Simulation summary

Within ωB97M-V//r2SCAN+rVV10, CF2 on Ge(110) terminated by one H atom per surface Ge atom (coverage 0.74 per nm², reacted: CHF2 (with H from the surface, on Ge)) (remark: not checked against measurements; other products may be lower) is found to have a reactive adsorption energy from the gas (negative if exothermic) of -2.45 eV.
An O atom (bonded to 2 In and 1 Zn at 1.88 to 2.10 Å) in amorphous In-Ga-Zn oxide (In:Ga:Zn = 2:1:2) (defect-free, quenched sample 7) was studied in r2SCAN meta-GGA (remark: such values missed their lab check; a learned potential made the glass), where its quadrupole coupling C_Q of ¹⁷O equals -4.00 MHz and its field-gradient asymmetry η equals 0.67.
Within one-shot HSE06 on r2SCAN+rVV10 orbitals and geometries, an unsupported 6-cation-layer Hf0.5Zr0.5O2 (-111) slab cleaved from the monoclinic P21/c phase (Hf and Zr in alternate planes, with 2 H2O taken up on each face, doped with 1 Ge for Hf per 44 Å² cell, dopants in the outermost cation layer at the face with the higher vacuum level before doping) (remark: not checked against measurements; includes a lasting rearrangement of the host) is found to have a solution energy (taking up rutile GeO2 and giving off monoclinic HfO2) of 0.463 eV per Ge.
Within transition-state theory on r2SCAN+rVV10, the etch step (*O)SiF3 + HCl(g) → *OH + SiClF3(g) (HCl breaking the last Si-O back bond; once the site has reacted with 2 HF) on α-quartz SiO2(10-10) with 7.6 vicinal silanols per nm² (1.31 nm² surface cell) (remark: this method missed its lab check on barriers; a higher saddle may lie on the way) is found to have a log10 of the rate of crossing the barrier in s⁻¹ (from the gas at 1 Torr, per free site, 25 °C) of -16.3, a log10 of the rate of crossing the barrier in s⁻¹ (from the gas at 1 Torr, per free site, 250 °C) of -8.6, a log10 of the rate of crossing the barrier in s⁻¹ (from the gas at 1 Torr, per free site, 600 °C) of -4.3, a log10 of the rate constant of crossing the barrier in s⁻¹ (from the adsorbed state, 25 °C) of -13.0, a log10 of the rate constant of crossing the barrier in s⁻¹ (from the adsorbed state, 250 °C) of -2.3 and a log10 of the rate constant of crossing the barrier in s⁻¹ (from the adsorbed state, 600 °C) of 3.3.